Computed values

Within ωB97X-D3(BJ), the exit-channel complex of the protolysis IrF₆(g) + HI(g) → IrF₅I(g) + HF(g) (spin multiplicity 4) is found to have a length of the Ir–F bond that is cleaved in the reaction of 3.47 angstrom, an Ir-F Mayer bond order (bond broken by the reaction) of 0.03, a length of the H–I bond that is cleaved in the reaction of 2.87 angstrom, a H-I Mayer bond order (bond broken by the reaction) of 0.00, a distance between the Ir and I atoms that become bonded in the reaction of 2.62 angstrom and a Mayer bond order for the iridium–iodine bond established in the course of the reaction of 0.73.

gas-phase protolytic ligand exchange between IrF₆ and CH₃CH(CH₃)OH forming Ir(CH₃CH(CH₃)O)F₅ and HF was studied in ωB97X-D3(BJ), where its bond length r(Ir–F) (reactant 1, reacting bond) equals 1.83 angstrom, its Mayer bond order of the reacting Ir-F bond in the first reactant equals 0.96, its Ir partial charge in the first reactant (Hirshfeld scheme) equals 0.87 e, its H–O interatomic distance for the bond undergoing reaction in the second reactant equals 0.96 angstrom and its MBO(H–O) for the reacting bond in the second reactant equals 0.98.

the product complex of the gas-phase abstraction IrF6 + SiCl3 → IrF5 + SiCl3F (triplet) was studied in ωB97X-D3(BJ), where its length of the Ir–F bond that is cleaved in the reaction equals 3.87 angstrom, its Ir-F Mayer bond order (bond broken by the reaction) equals 0.00, its distance between the Si and F atoms that become bonded in the reaction equals 1.56 angstrom and its Mayer bond order for the silicon–fluorine bond established in the course of the reaction equals 1.25.

Within ωB97X-D3(BJ), gaseous IrF(NH2)⁺ (triplet, cation of: amidofluoroiridium) is found to have a r(Ir-F) of 1.805 angstrom, a r(Ir-N) of 1.817 angstrom and an angle between the Ir–F and Ir–N bonds of 150 deg.